Simulation summary

Cd2HgS3 in P3m1 was studied in Stillinger-Weber (force field), where its bulk modulus B0 equals 63 GPa.

GeC5 in P3m1 ((0001) in-plane biaxial strain of -1.2%) was studied in LDA, where its calculated direct band gap equals 2.800 eV.

Ni2CoSn in Fm-3m was studied in PET-OMat-S (machine-learned potential) (remark: without LO-TO splitting), where its highest phonon wavenumber at q = 0 (without LO–TO splitting) equals 215 cm-1.

InGa2N3 in P3m1 was studied in LDA, where its unit-cell parameter a equals 3.257 angstrom, its unit-cell edge length c equals 8.052 angstrom, its ρ_calc equals 6.652 g/cm3 and its ⟨dNN⟩ equals 1.949 angstrom.

Cr2Nb4C3 in P-3m1 was studied in PET-OMat-S (machine-learned potential), where its GH equals 82.11 GPa, its polycrystalline Young's modulus (Hill) equals 217.1 GPa, its C11 equals 350.0 GPa, its C12 equals 143.2 GPa, its C13 equals 113.7 GPa and its C33 equals 390.1 GPa.

Within LDA, Ga3AlO6 in Cm (+2% [010] uniaxial strain) is found to have an electron effective mass m* of 0.27 m_0.

Within PBE, Cs4V2Ga7 in R-3m is found to have a net magnetization of 0.49 μ_B/atom.

A 2D sheet of SrBi2O4 was studied in PBE+D3, where its ionization potential (IP) equals 4.74 eV.